Calculated properties

## 4H-SiC [P63mc], Nb on Si's site, 4H polytype, charge 0, spin 1/2, on the quasi-cubic site of Si, about C1 symmetry, nucleus: Si with 4 C at 1.85 to 1.89 Å, 3.16 Å from the atom with the most spin
PBEsol on HSE06 geometries results
remark: not fully relaxed
net unpaired spin inside the atomic Voronoi polyhedron: 0.017 electrons

## GaAl3P4 [P-43m], Ru substituting for Al, chemically ordered alloy
r²SCAN with HSE06 band edges results
most positive thermodynamically stable charge state: 1 e

## h-boron nitride, Si substituting for B, at the measured lattice, charge 0, spin 1/2, about C3v symmetry, nucleus: B with 3 N at 1.45 Å, 4.05 Å from the atom with the most spin, mean of 3 alike
DD-PBE0 on HSE06 geometries results
¹¹B Fermi contact term A_iso: -0.11 MHz
b(¹¹B) (A∥ = a + 2b): 0.46 MHz
¹¹B quadrupolar coupling constant CQ: 3.74 MHz
net unpaired spin inside the atomic Voronoi polyhedron: 0.001 electrons

## amorphous Ga-Zn oxide (Ga:Zn = 1:5), metal with a share of the trapped electrons at interstitial H (charge -1; with two electrons trapped on metals)
DFT-r2SCAN results
remark: such values missed their lab check; a learned potential made the glass; most sites may ionize in a larger cell; most sites include a lasting rearrangement of the glass; most sites are probably less stable than at charge +1
absolute ⁶⁷Zn C_Q (mean of 42 sites where that metal is Zn): 24.6 MHz
lowest absolute value of C_Q(⁶⁷Zn) across 42 Zn-occupied sites: 5.8 MHz
greatest magnitude of C_Q = e²qQ/h for ⁶⁷Zn among 42 sites where the species is Zn: 42.4 MHz
site-to-site variation in the absolute ⁶⁷Zn quadrupole coupling constant C_Q (1σ, 42 zinc sites): 9.7 MHz
⟨abs(C_Q)⟩ of ⁶⁷Zn over 9 sites bonded to 2 O: 38.7 MHz
⟨abs(C_Q)⟩ of ⁶⁷Zn over 33 sites bonded to 3 O: 20.8 MHz

## aqueous [Bi(C3H4N2)2(H2O)6]³⁺, distorted dodecahedral, singlet, ligand bound by 2 ring N, protonated at ring N ×2; ligand, in any protonation state: pyrazole
B3LYP-D4/C-PCM with no outer waters results
d(O–H) of the most positively charged hydrogen: 0.972 angstrom
zero-point vibrational energy (ZPVE): 767.1 kJ mol⁻¹
number of atoms coordinated to Bi: 8

## wurtzite aluminium nitride [P63mc], Zn substituting for Al complexed with an Al vacancy defect, total magnetization (μB): 3 for q = +1, 2 for q = 0
DD-r²SCAN results
remark: the same atoms are lower as another defect; the spin is unsure; may be a broken-symmetry spin state; such values missed their lab check
free-to-bound emission linewidth at 0 K (electron capture in charge state +1): 0.51 eV

## otherwise clean (110)-oriented InAs surface, reaction PH3(g) + CH3* → PH2* + CH4(g) (exchange with a surface group; the molecule's H atom bonds to the surface group's C atom, and the rest of the molecule stays on the surface) at a surface In atom, H on an adjacent As, 1.57 nm² surface cell
r²SCAN+rVV10 results
R(H-C) in the transition-state geometry, new bond: 1.46 angstrom
d(P–H) at the TS (bond cleaved): 1.73 angstrom
d(In–C) at the TS (bond cleaved): 2.38 angstrom
νi(TS), lower bound: 1218 cm^-1

## α-cristobalite SiO2(101) slab with 4.9 single Si–OH groups per square nanometer of surface, reaction O-WCl5* + H2O → O-WCl4(OH)* + HCl (co-reactant's ligand exchange; following O-H* + WCl6 → O-WCl5* + HCl; the grafted W is bonded to one O of the surface), simulation cell of area 1.63 nm²
transition-state theory on rev-vdW-DF2//r²SCAN+rVV10 results
remark: r2SCAN+rVV10 missed its lab check on barriers
log10 of the number of barrier crossings per second per free site from the gas at 1 Torr and 100 °C: -5.8
log10 of the number of barrier crossings per second per free site from the gas at 1 Torr and 200 °C: -4.3
log10 of the number of barrier crossings per second per free site from the gas at 1 Torr and 300 °C: -3.3
log10 of the number of barrier crossings per second per free site from the gas at 1 Torr and 400 °C: -2.5
base-10 logarithm of the forward reaction rate constant (s⁻¹) from the adsorbed complex at 100 °C: -3.8
base-10 logarithm of the forward reaction rate constant (s⁻¹) from the adsorbed complex at 200 °C: -0.5

## amorphous Ga-Zn-O with Ga:Zn = 2:1, Ga atom (bonded to 4 O; 2.42 Å from the defect) at an O vacancy (charge +2; the missing O was bonded to 2 Ga and 1 Zn; nearest metals Ga at 2.3 Å, Zn at 2.3 Å, Ga at 2.4 Å, Ga at 3.1 Å and Ga at 3.4 Å)
DFT-r2SCAN results
remark: not checked against measurements; a learned potential made the glass; without the cell's charged background, about 0.2 eV higher per unit of positive charge; with the core hole its sign may differ
initial-state gallium 1s core-electron binding energy minus its mean value in the film without defects: 0.48 eV
defect-induced initial-state shift in the Ga 1s binding energy of the same atom: 0.52 eV

## Cl loss from SiCl4* to give SiCl3* and Cl* on the Si-terminated (112) facet of tetragonal-phase WSi2 already carrying 2.4 O adatoms per nm², A = 1.24 nm²
harmonic transition-state theory on optB88-vdW//rev-vdW-DF2 results
remark: the same calculation in rev-vdW-DF2 missed its lab check on clean surfaces' barriers; the surface itself rearranges; the layer has a lower arrangement that the search missed; counts from the reactant's rearranged layer; the top may be too high, as its layer is in a higher form than the reactant's
log10 of the reverse rate coefficient in s⁻¹ per surface site at 300 °C, for unit coverages of the reacting species: -10.8

## a-In–Ga–Zn–O with cation ratio In:Ga:Zn = 2:1:3, Zn atom (bonded to 4 O; 3.82 Å from the defect) (the lower in coupling of 2 such) at interstitial H (charge +1; as a hydroxyl; nearest metals Ga at 2.4 Å, In at 2.5 Å, Zn at 2.6 Å, Zn at 2.7 Å and In at 3.2 Å)
LAK on r²SCAN geometries results
remark: such values missed their lab check; a learned potential made the glass; includes a lasting rearrangement of the glass
nuclear quadrupole coupling constant C_Q of ⁶⁷Zn: -19.8 MHz

## a-In–Ga–Zn–O with cation ratio In:Ga:Zn = 2:3:1, O atom (bonded to 2 Ga and 1 Zn; 2.94 Å from the defect) at interstitial H (charge -1; as a hydroxyl; nearest metals Ga at 2.3 Å, Zn at 2.5 Å, In at 2.6 Å, Ga at 3.1 Å and In at 3.1 Å)
LAK on r²SCAN geometries results
remark: such values missed their lab check; a learned potential made the glass; metals trap two of the electrons, and in HSE06 such forms are almost never as stable as charge +1; includes a lasting rearrangement of the glass
NQCC C_Q for ¹⁷O: -5.24 MHz

## hydroxylated α-Al2O3(0001) surface with 15.3 bridging OH groups per nm², C atom (in a molecule with no bond to the surface; bonded to 2 H, O and C; one of 4 alike) of intact adsorbed Si(OEt)4, adsorbed at a surface density of 0.73 × 10¹⁴ per cm²
PBEsol ΔSCF on r²SCAN+rVV10 geometries results
remark: not checked against measurements
C 1s core-level shift (CLS) vs. gas-phase TEOS C bonded to 2 H, O and C: -0.89 eV

## a-In–Ga–Zn–O with cation ratio In:Ga:Zn = 10:1:1, In atom (bonded to 6 O; 3.50 Å from the defect) at an O vacancy holding two H (charge +2; as one H on metal and a hydroxyl; the missing O was bonded to 2 Ga and 1 Zn; nearest metals Ga at 1.8 Å, Zn at 1.9 Å, Ga at 2.8 Å, Ga at 3.2 Å and In at 3.5 Å)
DFT-r2SCAN results
remark: such values missed their lab check, which had only other elements; a learned potential made the glass
quadrupole coupling constant C_Q of ¹¹⁵In: 259 MHz
ηQ: 0.49

## rutile titania [P42/mnm], Co substituting for Ti
DD-RSH-CAM results
remark: this method missed its lab check
most positive thermodynamically stable charge state: 1 e
lowest value of q among the stable charge states: -3 e

## gas-phase oxidative addition of CH3OH to Pt(CH3)2(CO)2 to form PtH(CH3O)(CH3)2(CO)2
PBE0-D3(BJ)//ωB97X-D3(BJ) results
remark: the same calculation in ωB97M-V missed its lab check on transition metals' reaction enthalpies; the path may end in a higher isomer of the product
reaction enthalpy ΔHr (298 K): 132.2 kJ mol⁻¹

## the aqueous cleavage of the Sn-O bond of Sn(OH)F2-OSn(OH)3 (a cluster model of SnO2) by HF, 3 further explicit waters, etchant at 1 mol/L, a path on which the metal first binds the new group
ωB97M-V/SMD//B3LYP-D4 results
remark: this method missed its lab check; the metal has fewer neighbors than in many solids, so may react far more easily than its film; the metal may hold too few waters; ωB97M-V's barriers on metals are below measured ones; forms with a further bridge, which can be much lower, were left out
gas-phase electronic term ΔE‡_gas of the Gibbs energy of activation at 25 °C: 67.5 kJ mol⁻¹
continuum solvation correction ΔΔG_solv to the free-energy barrier at 25 °C: -3.1 kJ mol⁻¹
zero-point energy contribution to the Gibbs free energy of activation at 25 °C: -0.7 kJ mol⁻¹
thermal enthalpy part of the Gibbs energy barrier at 25 °C: -0.5 kJ mol⁻¹
entropic contribution (−TΔS‡) to the Gibbs free energy of activation at 25 °C: 0.2 kJ mol⁻¹

## metallic rhodium [Fm-3m], kink in a ledge lying along [1-10] on the (110) surface plane, unreconstructed, from vicinal (10 11 -2), kink spacing 10.7 Å, terrace width 9.9 Å, averaged over Rh atoms with coordination number 7 (cutoff 3.20 Å)
DFT-PBEsol results
outward relaxation perpendicular to the vicinal surface relative to the bulk-terminated position: -0.12 angstrom
mean bond strain with respect to the bulk crystal: -2.0 %
centre of gravity of the occupied d states referenced to the Fermi energy: -2.36 eV

## a-InGaZnO4 (cooling rate 3 K/ps), Zn atom (bonded to 5 O; 2.54 Å from the defect) at interstitial H (charge +1; as a hydroxyl; nearest metals Ga at 2.2 Å, Zn at 2.4 Å, Zn at 2.4 Å, Zn at 2.5 Å and In at 2.7 Å)
HSE06 on r²SCAN geometries results
remark: such values missed their lab check; a learned potential made the glass
nuclear quadrupole coupling constant C_Q of ⁶⁷Zn: -11.3 MHz

## gas-phase dissociative electron attachment e⁻ + MgPh2 → MgPh + Ph⁻
r²SCAN-D4//ωB97X-D3(BJ) results
remark: not checked against measurements
thermodynamic threshold energy at 0 K: 1.90 eV

## a single Mn adatom on bare NiSi(010), in the setting Pnma, whose b is the shortest axis
transition-state theory on RPBE with r²SCAN+rVV10's prefactor results
remark: the same calculation in r2SCAN+rVV10 missed its lab check on barriers; the thin slab distorts; the surface is metastable, as it has a lower form
k_hop per path along the easiest direction (T = 25 °C): 0.16 s⁻¹
k_hop per path along the easiest direction (T = 100 °C): 80 s⁻¹
k_hop per path along the easiest direction (T = 250 °C): 94000 s⁻¹
k_hop per path along the easiest direction (T = 400 °C): 4.7e+06 s⁻¹

## magnesium aluminum oxide spinel [Fd-3m], Be substituting for Mg
DFT-r2SCAN results
Q_Bader(Be), q = 0: 1.78 e

## monolayer of AlGaTe3 adopting the α-In2Se3 structure, layer sequence Te–Ga–Te–Al–Te from top to bottom, polar form = fourfold metal below, reversed form = fourfold metal above, evaluated at the polar form's lattice
DFT-r2SCAN results
remark: not checked against measurements; the polar form is unstable
electrostatic potential offset of the upper vacuum from the lower vacuum: 1.253 V

## substrate-free Hf0.5Zr0.5O2 film with a thickness of 8 cation layers, cut parallel to the (011) plane of the polar Pca21 crystal, P ∥ c, alternating Hf/Zr planes, 1×2 cell, 3 OH⁻ (+ face) and 3 H⁺ (− face) adsorbed per 75 Å²
r²SCAN+rVV10 results
remark: not checked against measurements; it may have no barrier to the lower form; only metastable
⟨d_bond⟩ in cation layer 1 from the P+ face: 2.079 angstrom
⟨d_bond⟩ in cation layer 2 from the P+ face: 2.143 angstrom
⟨d_bond⟩ in cation layer 3 from the P+ face: 2.140 angstrom
⟨d_bond⟩ in cation layer 4 from the P+ face: 2.150 angstrom
⟨d_bond⟩ in cation layer 5 from the P+ face: 2.155 angstrom
⟨d_bond⟩ in cation layer 6 from the P+ face: 2.144 angstrom